We ran binary-encounter-Bethe (BEB) theory on G0W0 levels//ωB97X-D3(BJ) on gaseous SiHClI2 (name: chlorodiiodosilane) (remark: not checked against measurements) and found that its total cross section for ionization by electron impact at 10 eV is 0.0163 Å², its total cross section for ionization by electron impact at 12 eV is 1.30 Å², its total cross section for ionization by electron impact at 15 eV is 4.33 Å², its total cross section for ionization by electron impact at 20 eV is 8.88 Å², its total cross section for ionization by electron impact at 30 eV is 14.3 Å² and its total cross section for ionization by electron impact at 50 eV is 17.5 Å².
We ran binary-encounter-Bethe (BEB) theory on G0W0 levels//ωB97X-D3(BJ) on gaseous RhCl(NH2) (name: amidochlororhodium) (remark: not checked against measurements; a ground state's spin is unsure) and found that its total cross section for ionization by electron impact at 10 eV is 0.219 Å², its total cross section for ionization by electron impact at 12 eV is 1.08 Å², its total cross section for ionization by electron impact at 15 eV is 2.99 Å², its total cross section for ionization by electron impact at 20 eV is 5.87 Å², its total cross section for ionization by electron impact at 30 eV is 9.57 Å² and its total cross section for ionization by electron impact at 50 eV is 12.5 Å².